When GaMoO4F (P4/nmm) is calculated with SevenNet-l3i5+D3(BJ) (machine-learned potential) (remark: without LO-TO splitting), the top optical phonon is 929 cm⁻¹. When the (100) surface plane of Au-Ga-Sn compound Au3GaSn (#11) (10.9 Å film) is calculated with r2SCAN, the mean distance to the nearest neighbour is 2.702 Å, the distance between the film's outermost nuclei is 9.427 Å and the shortest distance between two atoms is 2.614 Å. When a Sn_In center in Mg-Ag-In compound Mg9AgIn2 (#123) (1 in 8) is calculated with r2SCAN, the density of states within about 0.4 eV of the Fermi level is 0.376 states/eV per atom. When the (11-20) surface plane of ordered MnAs0.5Sb0.5 (#187) (5.6 Å film) is calculated with r2SCAN, the work function is 4.49 eV.